First-principles data

With PBE+U, we obtain for Mn₂Tl₂O₅ (space group Cmc2₁, No. 36) a net moment of 0.0 μB per atom.

Calculations on W₃MoS₇Se (space group P3m1, No. 156) (-1.5% uniaxial strain along [1-100], other dimensions held) with GFN1-xTB (tight binding) yield a calculated band gap of 1.1 eV.

With rSCAN, we obtain for Co₃Pt₂Pd₃ (space group P4mm, No. 99) a net moment of 1.0 μB per atom.

Calculations on NiPtCu₆ (space group Fm3̄m, No. 225) with r2SCAN yield a density of states at the Fermi level of 0.459 states/eV per atom, a shear modulus (Hill average) of 57.99 GPa, a Young's modulus (Hill average) of 157.4 GPa, an elastic constant C11 of 222.5 GPa, an elastic constant C12 of 164.2 GPa and an elastic constant C44 of 91.61 GPa.

Calculations on TaNbO₅ (space group Pmc2₁, No. 26) (+2.4% biaxial strain in the (010) plane) with PBEsol (remark: without LO-TO splitting) yield a top optical phonon of 991 cm⁻¹.

Calculations on Fe3Co2 (space group C2/m) (+1% biaxial strain in the (010) plane) with PET-OMat-S (machine-learned potential) yield an energy relative to the unstrained cell of 1.736 meV/atom and a mean in-plane stress, positive in tension of 2.368 GPa.

With PBEsol, we obtain for ordered GaP₀.₅Sb₀.₅ (space group R3m, No. 160) (-2% biaxial strain in the (0001) plane) a density of states within about 0.2 eV of the Fermi level of 0.049 states/eV per atom, an energy relative to the unstrained cell of 9.181 meV/atom and a mean in-plane stress, positive in tension of -3.013 GPa.

Calculations on V₃RuCo₂Si₃ (space group Imm2, No. 44) (-1.2% biaxial strain in the (001) plane) with CHGNet 0.3.0 (machine-learned potential) yield an energy relative to the unstrained cell of 2.855 meV/atom and a mean in-plane stress, positive in tension of -2.476 GPa.